First-principles data

At the r²SCAN level, naumannite (Ag2Se) (+1.5% biaxial strain in the (001) plane) shows a longest Ag–X distance (X = first-shell neighbor) of 3.377 Å and an out-of-plane strain ε_⊥ for the (001) orientation of -2.488 %.
At the GGA-PBEsol level, Ag7In5 (space group Imm2) (+2.4% uniaxial strain along [100]) shows a longest Ag–X distance (X = first-shell neighbor) of 3.219 Å and an average strain perpendicular to the loading direction of -0.706 %.
At the r²SCAN level, dyscrasite (Ag3Sb) (space group Pmm2) (+2% biaxial strain in the (100) plane) shows a longest Ag–X distance (X = first-shell neighbor) of 3.256 Å and an out-of-plane strain ε_⊥ for the (100) orientation of -2.132 %.
According to GGA-PBEsol, AgMnO2 (space group Cmcm) (+3% biaxial strain in the (001) plane) has a longest Ag–X distance (X = first-shell neighbor) of 2.064 Å and an out-of-plane strain ε_⊥ for the (001) orientation of -1.682 %.
According to r²SCAN, Ag2Nb3S6Te (space group Amm2) (-3% biaxial strain in the (001) plane) has a longest Ag–X distance (X = first-shell neighbor) of 2.470 Å and an out-of-plane strain ε_⊥ for the (001) orientation of 1.978 %.
At the GGA-PBEsol level, Ag9InSnBi (space group Amm2) (+0.75% uniaxial strain along [100]) shows a longest Ag–X distance (X = first-shell neighbor) of 3.102 Å and an average strain perpendicular to the loading direction of -0.299 %.
At the GGA-PBE level, ordered AgCl0.5Br0.5 (space group Imma) shows a longest Ag–X distance (X = first-shell neighbor) of 2.903 Å.
At the GGA-PBEsol level, MoAg (space group Cmmm) shows a longest Ag–X distance (X = first-shell neighbor) of 2.928 Å.